Computed values

the gas-phase protolysis Pt(CH3)(cod)(OH) + H2O → Pt(cod)(OH)2 + CH4, cod: 1,5-cyclooctadiene by ωB97X-D3(BJ) -> Pt-O bond length in the first product (bond formed by the reaction) 1.97 Å, Mayer bond index for the Pt-O bond formed in the first product 0.82, Hirshfeld charge of Pt in the first product 0.50 e, H-C bond length in the second product (bond formed by the reaction) 1.10 Å, Mayer bond index for the H-C bond formed in the second product 1.00
transition state of the gas-phase ligand exchange Pt(acac)2 + SiH(CH3)3 → PtH(acac) + Si(CH3)3(OC(CH3)(CHC(CH3)(O))), singlet path, step 2 of 2; acac: acetylacetonate by ωB97X-D3(BJ) -> d(Pt–O) for the bond broken by the reaction 2.02 Å, platinum-oxygen bond order from Mayer analysis for the bond that the reaction breaks 0.49, d(Si–H) for the bond broken by the reaction 2.95 Å, silicon-hydrogen bond order from Mayer analysis for the bond that the reaction breaks 0.02, Pt–H separation for the bond created by the reaction 1.53 Å, MBO(Pt–H) for the bond formed during the reaction 0.94
transition state of the gas-phase ligand exchange Pt(acac)2 + SiCl4 → Pt(acac)Cl + SiCl3OC(CH3)(CHC(CH3)(O)), singlet path, step 1 of 2; acac: acetylacetonate by ωB97X-D3(BJ) -> d(Pt–O) for the bond broken by the reaction 2.02 Å, platinum-oxygen bond order from Mayer analysis for the bond that the reaction breaks 0.60, d(Si–Cl) for the bond broken by the reaction 2.11 Å, silicon-chlorine bond order from Mayer analysis for the bond that the reaction breaks 0.97, Pt–Cl separation for the bond created by the reaction 2.71 Å, MBO(Pt–Cl) for the bond formed during the reaction 0.27